tetragonal ZnAgAu2Y2Mg2 (space group P-4m2) by PBEsol => enthalpy of formation -0.57 eV/atom
RbCs2NbO4 (space group I-42m) by PBEsol => enthalpy of formation -2.17 eV/atom